monoclinic Ca4Pt2Zn3 (C2/m, #12) was studied in DFT-r2SCAN, where its CIELAB lightness L* equals 84, its a* value equals -4, its CIELAB yellow-blue coordinate b* equals 10 and its CIE 1976 a,b chroma equals 11.
AgZn6In (Pmm2) was studied in DFT-r2SCAN, where its absorption cross section per unit volume of a small sphere in water from 400 to 700 nm equals 4.7 μm²/μm³ and its absorption cross section per unit volume of a small sphere in water from 700 to 1350 nm equals 1.9 μm²/μm³.